DFT results

* Mg4Se3S in P63mc: DFT-LDA (remark: doubtful: it includes the strain energy of another functional's geometry) energy of mixing from MgSe and MgS in the P63mc structure 2.853 meV/atom